Calculated properties

GaMnHf₂ (space group P4/mmm) by r²SCAN -> average volume of hafnium atoms by Bader partitioning 15.0 Å^3, average volume of manganese atoms by Bader partitioning 17.2 Å^3, average volume of gallium atoms by Bader partitioning 20.0 Å^3
Co₄UB (space group P6/mmm) by r²SCAN -> average volume of uranium atoms by Bader partitioning 18.5 Å^3, average volume of cobalt atoms by Bader partitioning 11.5 Å^3, average volume of boron atoms by Bader partitioning 7.4 Å^3
ZnCu₃Mg₂ (space group R-3m) by r²SCAN -> average volume of magnesium atoms by Bader partitioning 6.3 Å^3, average volume of copper atoms by Bader partitioning 18.7 Å^3, average volume of zinc atoms by Bader partitioning 18.0 Å^3
Y₆C₂PS₃ (space group C2/m) by r²SCAN -> average volume of yttrium atoms by Bader partitioning 14.6 Å^3, average volume of carbon atoms by Bader partitioning 21.6 Å^3, average volume of phosphorus atoms by Bader partitioning 28.3 Å^3, average volume of sulfur atoms by Bader partitioning 27.3 Å^3
Nb₂CoSr₃O₉ (space group C2/m) by r2SCAN+U -> average volume of strontium atoms by Bader partitioning 16.4 Å^3, average volume of cobalt atoms by Bader partitioning 8.4 Å^3, average volume of niobium atoms by Bader partitioning 8.7 Å^3, average volume of oxygen atoms by Bader partitioning 13.2 Å^3
Ag₂La₂O₂SeS (space group P4mm) by r²SCAN -> average volume of silver atoms by Bader partitioning 18.8 Å^3, average volume of lanthanum atoms by Bader partitioning 19.6 Å^3, average volume of oxygen atoms by Bader partitioning 13.2 Å^3, average volume of selenium atoms by Bader partitioning 27.9 Å^3, average volume of sulfur atoms by Bader partitioning 24.5 Å^3
SnPb₃Se₄ (space group P4/mmm) by r2SCAN+rVV10 -> average volume of lead atoms by Bader partitioning 25.4 Å^3, average volume of tin atoms by Bader partitioning 24.5 Å^3, average volume of selenium atoms by Bader partitioning 31.7 Å^3
MnGaTaO6 (space group P42nm) by r2SCAN+U -> average volume of manganese atoms by Bader partitioning 6.7 Å^3, average volume of gallium atoms by Bader partitioning 6.9 Å^3, average volume of tantalum atoms by Bader partitioning 8.9 Å^3, average volume of oxygen atoms by Bader partitioning 11.7 Å^3
Zr₂SiAsSe₂ (space group P-4m2) by r2SCAN+rVV10 -> average volume of zirconium atoms by Bader partitioning 13.5 Å^3, average volume of silicon atoms by Bader partitioning 17.2 Å^3, average volume of arsenic atoms by Bader partitioning 20.3 Å^3, average volume of selenium atoms by Bader partitioning 24.5 Å^3
CrRu (space group Cmmm) by r²SCAN -> average volume of chromium atoms by Bader partitioning 9.8 Å^3, average volume of ruthenium atoms by Bader partitioning 16.2 Å^3
Mg3CdO4 (space group Cmmm) by r²SCAN -> average volume of magnesium atoms by Bader partitioning 4.7 Å^3, average volume of cadmium atoms by Bader partitioning 12.8 Å^3, average volume of oxygen atoms by Bader partitioning 14.0 Å^3
C₁₄H₁₃N₅O₅ (space group P-1) by r2SCAN+rVV10 -> average volume of carbon atoms by Bader partitioning 9.1 Å^3, average volume of hydrogen atoms by Bader partitioning 5.9 Å^3, average volume of oxygen atoms by Bader partitioning 17.3 Å^3, average volume of nitrogen atoms by Bader partitioning 11.8 Å^3
Pd6Au3Zn (space group P21/m) by r²SCAN -> average volume of palladium atoms by Bader partitioning 15.4 Å^3, average volume of gold atoms by Bader partitioning 17.3 Å^3, average volume of zinc atoms by Bader partitioning 11.0 Å^3
La5In4 (space group C2/m) by r²SCAN -> average volume of lanthanum atoms by Bader partitioning 29.0 Å^3, average volume of indium atoms by Bader partitioning 39.4 Å^3
NbPd12In3 (space group P4/mmm) by r²SCAN -> average volume of niobium atoms by Bader partitioning 12.6 Å^3, average volume of palladium atoms by Bader partitioning 16.3 Å^3, average volume of indium atoms by Bader partitioning 14.7 Å^3
MnCu4Zn7 (space group P-1) by r²SCAN -> average volume of manganese atoms by Bader partitioning 12.1 Å^3, average volume of copper atoms by Bader partitioning 13.1 Å^3, average volume of zinc atoms by Bader partitioning 13.1 Å^3
Cs₂RbFeC₆N₆ (space group P2₁/c) by r²SCAN -> average volume of cesium atoms by Bader partitioning 40.2 Å^3, average volume of rubidium atoms by Bader partitioning 28.0 Å^3, average volume of iron atoms by Bader partitioning 7.8 Å^3, average volume of carbon atoms by Bader partitioning 11.2 Å^3, average volume of nitrogen atoms by Bader partitioning 24.5 Å^3
Ac₂H₂TeSe (space group P-3m1) by r²SCAN -> average volume of actinium atoms by Bader partitioning 24.6 Å^3, average volume of hydrogen atoms by Bader partitioning 10.0 Å^3, average volume of tellurium atoms by Bader partitioning 40.6 Å^3, average volume of selenium atoms by Bader partitioning 33.2 Å^3
CuAg5 (space group C2/m) by r²SCAN -> average volume of copper atoms by Bader partitioning 13.5 Å^3, average volume of silver atoms by Bader partitioning 17.0 Å^3
BiCo₅Sc₁₂ (space group Immm) by r²SCAN -> average volume of scandium atoms by Bader partitioning 14.1 Å^3, average volume of cobalt atoms by Bader partitioning 26.4 Å^3, average volume of bismuth atoms by Bader partitioning 41.8 Å^3
Mg₂Ag₃P₅O₁₆ (space group P2/c) by r²SCAN -> average volume of silver atoms by Bader partitioning 20.6 Å^3, average volume of magnesium atoms by Bader partitioning 4.7 Å^3, average volume of phosphorus atoms by Bader partitioning 2.8 Å^3, average volume of oxygen atoms by Bader partitioning 15.1 Å^3
AgZr₆C₄ (space group Cmcm) by r²SCAN -> average volume of zirconium atoms by Bader partitioning 13.7 Å^3, average volume of silver atoms by Bader partitioning 26.9 Å^3, average volume of carbon atoms by Bader partitioning 15.3 Å^3
Zr2NiCu3Al2 (space group P3m1) by r²SCAN -> average volume of zirconium atoms by Bader partitioning 14.2 Å^3, average volume of nickel atoms by Bader partitioning 18.9 Å^3, average volume of copper atoms by Bader partitioning 17.9 Å^3, average volume of aluminum atoms by Bader partitioning 9.8 Å^3
Fe₃Sr₅F₁₉ (space group Cc) by r2SCAN+U -> average volume of strontium atoms by Bader partitioning 16.6 Å^3, average volume of iron atoms by Bader partitioning 7.3 Å^3, average volume of fluorine atoms by Bader partitioning 14.2 Å^3